DFT results

lead cadmium selenide (PbCdSe2) (No. 26)
functional: r²SCAN
ΔE_f: -0.62 eV/atom

vanadium digermanide (No. 180)
functional: PBEsol
ΔE_f: -0.27 eV/atom

magnesium platinum selenide (MgPt3Se8) (No. 166)
functional: rVV10
ΔE_f: -0.35 eV/atom

CuBS2 (No. 122)
functional: LDA
ΔE_f: -0.51 eV/atom

SnHfTe3S (No. 2)
functional: r²SCAN+D3(BJ)
ΔE_f: -0.68 eV/atom

Cd3MgS2Te2 (No. 38)
functional: PBEsol
ΔE_f: -0.62 eV/atom

AgSiAs (No. 160)
functional: RPA@r²SCAN
ΔE_f: 0.09 eV/atom

Mo2PdTe3Se3 (R3)
functional: revTPSS
remark: doubtful: it includes the strain energy of another functional's geometry
ΔE_f: -0.13 eV/atom

diindium trioxide (No. 160)
functional: TM
ΔE_f: -1.64 eV/atom
observed: In2O3 (Ia-3): formation enthalpy -221.5 kcal/mol (298 K)

Sn3Ge4 (R-3m)
functional: PBEsol
ΔE_f: 0.04 eV/atom

Gd-Sn-Al compound GdSnAl3 (No. 107)
functional: HSE06
ΔE_f: -0.19 eV/atom

lead zinc telluride (Pb3Zn2Te5) (No. 119)
functional: LDA
remark: doubtful: it includes the strain energy of another functional's geometry
ΔE_f: -0.10 eV/atom

ZnAg2SiS2Se2 (No. 5)
functional: r²SCAN
ΔE_f: -0.52 eV/atom

CdSiPSb (No. 24)
functional: PBEsol
ΔE_f: -0.01 eV/atom

MgBa2S2BrCl (No. 107)
functional: MS1
ΔE_f: -2.18 eV/atom

CsSbS2 (No. 166)
functional: r²SCAN
ΔE_f: -0.75 eV/atom

Y-Ir-Pd-Al compound Y3IrPd2Al3 (No. 189)
functional: TM
remark: doubtful: it includes the strain energy of another functional's geometry
ΔE_f: -0.82 eV/atom

Ti3SnH (Pm-3m)
functional: PBEsol
ΔE_f: -0.48 eV/atom

tantalum zirconium titanium nitride (TaZr2TiN4) (No. 25)
functional: r²SCAN+SOC
remark: doubtful: it includes the strain energy of another functional's geometry
ΔE_f: -1.69 eV/atom

Cs2HgPbSe4 (I-4)
functional: HSE06
ΔE_f: -0.72 eV/atom

Nb2Mo2CN3 (No. 25)
functional: r²SCAN
ΔE_f: -0.87 eV/atom

Pb2CGe (No. 186)
functional: PET-MAD-S 1.6 (machine-learned potential)
ΔE_f: 0.98 eV/atom

Ca-Ru-Al compound CaRu2Al3 (No. 123)
functional: TM
ΔE_f: -0.46 eV/atom

SiGe7 (No. 25)
functional: PBEsol
ΔE_f: 0.00 eV/atom

zirconium carbide (Zr6C) (No. 162)
functional: BEEF-vdW
ΔE_f: -0.22 eV/atom

MoWSi4C6 (No. 156)
functional: BLYP
remark: doubtful: it includes the strain energy of another functional's geometry
ΔE_f: 0.06 eV/atom

Ba-Ca-Cd-Ag compound BaCaCdAg (No. 38)
functional: WC
remark: doubtful: it includes the strain energy of another functional's geometry
ΔE_f: -0.25 eV/atom

zinc tin telluride (Zn3SnTe4) (No. 121)
functional: PET-OMAD-S (machine-learned potential)
ΔE_f: -0.24 eV/atom

Sc-Ru-Pd compound Sc2RuPd (No. 123)
functional: RPA@PBEsol
remark: doubtful: it includes the strain energy of another functional's geometry
ΔE_f: -0.82 eV/atom

Ga2AsSb (No. 25)
functional: PBEsol
ΔE_f: -0.19 eV/atom

K4H2ClBr (P2/m)
functional: r²SCAN
ΔE_f: -1.20 eV/atom

Al3Au2Zn (P4/mmm)
functional: BLYP
ΔE_f: -0.22 eV/atom